compound	symmetry	functional	result
HoCu3Fe4O12	Im-3	r2SCAN	Neel temperature without 4f moments 609 K; mean field temperature without 4f moments 845 K; Curie Weiss temperature without 4f moments -885 K; magnon bandwidth 100 meV; fastest magnon speed 31 km/s
Ag4AuGa4	I4/mmm	r2SCAN	colour CIELAB (L*) 91; colour CIELAB (a*) 0.00; colour CIELAB (b*) 0.00; colour CIELAB (C*) 0.00
LiNbO3-type manganese metastannate	-	r2SCAN+U	field gradient Vzz (O) 7.45 ×10²¹ V/m²; field gradient's asymmetry (O) 0.46; quadrupole coupling size (O) 4.61 MHz; highest NQR line (O) 1.33 MHz
Au2Ga2Bi	I4/mmm	r2SCAN	quadrupole coupling size (Bi) 242 MHz; highest NQR line (Bi) 40.3 MHz
SrCa8Rh2	C2/m	r2SCAN	interband ε2 (0.5 eV) 73; interband ε2 (0.75 eV) 42; interband ε2 (1 eV) 27; interband ε2 (1.25 eV) 16; interband ε2 (1.5 eV) 10; interband ε2 (2 eV) 6.8
Sr2MgPt3Al4	P-4m2	r2SCAN	reflectance (450 nm) 57 %; reflectance (550 nm) 66 %; reflectance (633 nm) 70 %; reflectance (650 nm) 71 %
Ba6Cu11F34	P-1	r2SCAN	elastic constant (C11) 97.8 GPa; elastic constant (C12) 42.5 GPa; elastic constant (C13) 39.6 GPa; elastic constant (C22) 112 GPa; elastic constant (C23) 39.5 GPa; elastic constant (C33) 88.4 GPa
CoPaUS4	P-1	r2SCAN	distance to the next valence band of its spin 0.11 eV
BaRhIn4	Cmcm	r2SCAN	interband ε2 (0.5 eV) 108; interband ε2 (0.75 eV) 61; interband ε2 (1 eV) 41; interband ε2 (1.25 eV) 30; interband ε2 (1.5 eV) 25; interband ε2 (2 eV) 15
Ca3LaGe2	Pmc21	r2SCAN	elastic constant (C44) 19.4 GPa; elastic constant (C55) 34.4 GPa; elastic constant (C66) 22.3 GPa
Sc2VMoO6	R3	r2SCAN+U	elastic constant (C11) 318 GPa; elastic constant (C12) 171 GPa; elastic constant (C13) 144 GPa; elastic constant (C33) 266 GPa; elastic constant (C44) 71.3 GPa; elastic constant (C14) 0.5 GPa
La7Mg	Fm-3m	r2SCAN	plasma frequency 2.95 eV; rms Fermi velocity 3.29 ×10⁵ m/s; resistivity times mean free path 20.1 ×10⁻¹⁶ Ω m²
Ca2NiCoSi4O12	C2	r2SCAN+U	elastic constant (C46) 0.7 GPa
V4AlC2S	P-6m2	r2SCAN	formation energy -0.70 eV/atom
CsFeCr2O8	C2/m	r2SCAN+U	net magnetic moment 0.00 μB/atom
Y3Co3Al	Cmcm	r2SCAN	bulk modulus 81 GPa